PBEsol gives Si: the Si(001) surface with 1 C and 2 H added, and 2 Si removed, structure 1a4b98 an energy from the start of -1.79 eV. DFT-r2SCAN gives orthorhombic AcPdP (space group Immm) a calculated band gap of 0.00 eV.